According to r2SCAN+rVV10, a surface O atom (bonded to Hf, and to Si of the adsorbate; accepting an H bond from O; 1.1 Å below the adsorbate-free surface's top heavy atom) beside reacted SiMeCl3 (split into CH3Cl2Si (on O) and Cl (on Hf)) on amorphous HfO2 with a surface OH density of 6.7 nm⁻² (at a coverage of 0.84/nm²) (remark: one small patch, and a learned potential made the glass; other products may be lower) has a bond length O-Hf of 2.09 Å, a bond length O-Si (to the adsorbate) of 1.60 Å and a hydrogen-bond length from H to its acceptor (accepted from O) of 1.66 Å.